With HSE06 under pressure (with r²SCAN's cells and pressures), we obtain for Cs5Au3TeO3 [P-3m1] a volume deformation potential a_V of the smallest direct HSE06 gap of 2.08 eV.
Calculations on CaI₃Tl [#62] with HSE06 yield a calculated minimum direct band gap of 4.13 eV.